First-principles data

a CrRh5(10-10) slab (space group P-62m) (16.0 Å thick layer) was studied in r2SCAN+rVV10, where its E_vac − EF equals 4.56 eV. A (100) film of TiMn2Ga3 (~8 Å thick ({110} of the parent tetragonal lattice), outermost Ga replaced by Sn) was studied in SOGGA, where its E_vac − EF equals 4.01 eV. Within BEEF-vdW, an Au2Ag(001) slab (space group I4/mmm) (18.4 Å thick layer) is found to have an E_vac − EF of 5.15 eV. a SnTe3(100) slab (space group P4/nmm) (4.4 Å thick layer) was studied in GGA-PBEsol (remark: doubtful), where its E_vac − EF equals 3.89 eV. The (101) surface of Ir2AuZn3 (space group P4/mmm) (11.6 Å film) was studied in HSE, where its E_vac − EF equals 4.25 eV. The (0001) surface of Pt8Ag (space group P-31m) (13.6 Å film) was studied in GGA-PBEsol, where its E_vac − EF equals 5.80 eV. a Hf2Nb3C2N3(100) slab (space group C2/m) (18.4 Å thick layer) was studied in GGA-PBEsol, where its E_vac − EF equals 4.62 eV. a SrCoZnP(101) slab (space group P4/nmm) (10.6 Å thick layer) was studied in r²SCAN, where its E_vac − EF equals 3.31 eV.